Computed values

MS1 predicts that BaPdCuSi (space group R3m) (remark: doubtful: it includes the strain energy of another functional's geometry) has a ΔE_f of -0.4 eV/atom.
r2SCAN+rVV10 predicts that ZrSn2SSe5 (space group Cm, no. 8) (remark: doubtful: it includes the strain energy of another functional's geometry) has a ΔE_f of -0.8 eV/atom.
rev-vdW-DF2 predicts that ordered Cs0.5Rb0.5Ag3Te2 (space group C2/m, no. 12) has a ΔE_f of -0.3 eV/atom.
GGA-PBEsol predicts that Ca2Mg6Y (space group P6/mmm) has a ΔE_f of -0.1 eV/atom.